orthorhombic MnFe [Pmma], (0 1 1) facet by r²SCAN (remark: perhaps lowered by a distortion) → γ_surf 1.7 J/m^2
MoRu2 [C2/m] by OFR2 → ΔEf 0.0 eV atom⁻¹
triclinic Na₄FeAl₃O₈ [P1], (1 0 -1) facet by r²SCAN → γ_surf 1.4 J/m^2
VNi9Sn2 [P4/mmm] by r²SCAN → atomic volume 12 Å^3/atom
orthorhombic Sc₃Ni₂Zn₃ [Cmcm] by r²SCAN → ρ 5.63 g cm⁻³, decomposition energy ΔEd (compound minus competing phases) 78 meV/atom, E_coh per atom 3.61 eV atom⁻¹, density of states at the Fermi energy 0.71 per eV per atom
triclinic Na₆Zn(SO₄)₄·2H₂O [P-1] by r2SCAN+rVV10 → atomic volume 11 Å^3/atom
tetragonal MnIn₃ [P4₂/mnm], double counting: fixed, kelvin: 600 by r2SCAN+DMFT at 600 K with a fixed double counting, paramagnetic → DMFT spectral gap in the paramagnetic state 0.0 eV
monoclinic MnNbOF₅·4H₂O [P2₁] by r2SCAN+rVV10 → ρ 2.79 g cm⁻³, decomposition energy ΔEd (compound minus competing phases) -6 meV/atom, E_coh per atom 4.29 eV atom⁻¹; vs experimental value: MnNbOF5(H2O)4 (orthorhombic): density 2.91 g/cm³ (powder, X-ray density)
trigonal BaAg₂S₂ [P-3m1] by r2SCAN+rVV10 → total magnetic moment per atom 0.0 μB/atom
Ti9O2N4 [P-3c1], (11-22) surface by r²SCAN → electron work function 3.7 eV
Au2SnSeS2 [Cmc21] by r2SCAN+rVV10 → ρ 7.08 g cm⁻³, decomposition energy ΔEd (compound minus competing phases) 100 meV/atom, E_coh per atom 3.51 eV atom⁻¹
A15 Nb₃Ga [Pm-3n], (2 1 1) facet by PBEsol → electron work function 4.0 eV
orthorhombic Dy₃Ni₂Ga₃ [Cmcm] by r²SCAN → ρ 8.81 g cm⁻³, decomposition energy ΔEd (compound minus competing phases) 24 meV/atom, density of states at the Fermi energy 0.75 per eV per atom
monoclinic ZnCrF₅ [C2/c] by r2SCAN+U → calculated electronic band gap 3.6 eV
orthorhombic SrCa₂Ti₂O₇ [Cmc2₁] by r²SCAN → total magnetic moment per atom 0.0 μB/atom
monoclinic ordered Cd₀.₅Zn₀.₅Te₀.₂₅Se₀.₇₅ [C2] by r2SCAN+rVV10 → modulus of rigidity (G) 20 GPa, Young's modulus 54 GPa